Simulation summary

SevenNet-l3i5+D3(BJ) (machine-learned potential) predicts that BaAl2S4(100) surface (P4/nbm) (film 3.8 angstroms in thickness) has a surface energy γ of 0.35 J/m². TM gives Ta2VN3 (R32) a density of electronic states g(E) within roughly 0.4 eV on either side of the Fermi level of 0.088 states/eV per atom and an E_mix (ref. TaN and VN, both P-6m2) of 16.02 meV per atom. r2SCAN+D3(BJ) gives a two-dimensional crystal of PdP2S6 (C2) (2 monolayers) a theoretical band gap of 0.81 eV. DFT (r2SCAN) predicts that Mg3Zr2Ga3 (Pmmm) has an a-axis length of 4.038 Å, a lattice constant b of 4.242 Å and a c-axis length of 8.693 Å. DFT (PBEsol) predicts that Sc5SnTe5 (C2/m) has a mean atomic volume of 26.2 Å³ per atom. rMS-RPBEl predicts that Pd3Ag(111) surface (Pm-3m) (film 9.0 angstroms in thickness) has a density of electronic states g(E) within roughly 0.2 eV on either side of the Fermi level of 1.183 states/eV per atom. DFT (PBEsol) gives Al replacing In (site 1 of 8) in In4P3Sb (P1) (1/16 substitution) a theoretical energy gap between occupied and unoccupied states of 0.000 eV. DFT (PBEsol) gives YbAl2Si2(11-20) surface (P-3m1) (film 8.3 angstroms in thickness) a work function Φ of 3.84 eV. DFT (r2SCAN) predicts that Hf replacing Zr (next to 1 N) in Zr2Nb2CN (P4mm) (Hf doping level: 25%) has a density of electronic states g(E) within roughly 0.4 eV on either side of the Fermi level of 0.606 states/eV per atom. DFT (PBEsol) predicts that IrAu8(110) surface (I4/mmm) (film 18.2 angstroms in thickness) has a density of electronic states g(E) within roughly 0.2 eV on either side of the Fermi level of 0.547 states/eV per atom. MACE-MPA-0 (machine-learned potential) gives the (100) surface of Fe5Ni7 (C2/m) (10.5 Å film) a surface energy γ of 2.61 J/m². r2SCAN+SOC predicts that Sc replacing Ta (next to 5 Ta and 3 W) in Ta4W3 (R-3m) (1/16 substitution) has a density of electronic states g(E) within roughly 0.4 eV on either side of the Fermi level of 0.825 states/eV per atom. hybrid DFT (HSE06) gives a neutral O vacancy in AcCuTeO6 (P312) (27-atom host supercell) a mean outward displacement of first-shell atoms from the defect site of 0.134 Å and a largest displacement magnitude among host-lattice atoms of 0.595 Å. DFT (r2SCAN) gives Ni substituting for Pt (4-fold site) in Ca2Pt3AlSi4 (C222) (1 in 9) a density of electronic states g(E) within roughly 0.4 eV on either side of the Fermi level of 0.347 states/eV per atom. MACE-MPA-0 (machine-learned potential) gives Pb5SSe2Te2(010) surface (Imm2) (film 9.3 angstroms in thickness) a surface energy γ of 0.17 J/m². MACE-MPA-0 (machine-learned potential) gives Ca4PBr5 (C2/m) a formation energy per atom of -2.00 eV atom⁻¹.